Computed values

We ran PET-OMat-S (machine-learned potential) on GaInSc₂O₆ in R3, no. 146 ((0001) in-plane biaxial strain of -2.25%, no out-of-plane cell relaxation) and found that its energy relative to the unstrained cell is 17.16 meV/atom and its mean in-plane stress, positive in tension is -10.99 GPa.
We ran r²SCAN on AlLiO₂ in R-3m, no. 166 and found that its electron effective mass is 0.49 m_e.
When Al₇Zn₂Rh₃Eu₂ in Cmcm, no. 63 is calculated with PBE+U, the lattice constant a is 13.01 Å, the lattice constant b is 7.552 Å and the lattice constant c is 10.12 Å.
When ZrCl₄ in P2/c, no. 13 is calculated with DFT-LDA, the calculated smallest direct gap is 3.460 eV.
When Zr₂HfBa₃O₉ in Cmmm, no. 65 is calculated with GGA-PBEsol, the volume is 14.6 Å³/atom.
When ZrHf₃N₄ in C2/m, no. 12 (+1.5% [010] uniaxial strain) is calculated with GGA-PBEsol, the density of states within about 0.2 eV of the Fermi level is 0.309 states/eV per atom, the energy relative to the unstrained cell is 2.921 meV/atom and the uniaxial stress, positive in tension is 5.407 GPa.
We ran MEAM (force field) on 4H-SiC (+1.5% (0001) biaxial strain) and found that its lowest optical phonon at the zone centre (negative if imaginary) is 124.3 cm⁻¹.
When BaAlSn in P-6m2 is calculated with GGA-PBEsol, the volume is 31.2 Å³/atom.